Task: estimate the r2SCAN ΔSCF result for a Ga atom (neighbours O at 1.84, 1.87 and 1.92 Å; H at 1.54 Å; nearest metal Ga at 3.06 Å; 1.54 Å from the defect) at an O vacancy holding two H (charge 0; as two H on metals; the missing O was bonded to 1 Ga and 3 Zn; nearest metals Zn at 2.0 Å, Ga at 2.2 Å, Zn at 2.3 Å, Zn at 2.3 Å and Ga at 3.3 Å) in amorphous Ga-Zn-O with Ga:Zn = 1:2 (remark: not checked against measurements; a learned potential made the glass).
Answer: Ga 2p XPS binding energy shift vs. the mean over Ga atoms in the defect-free film -0.08 eV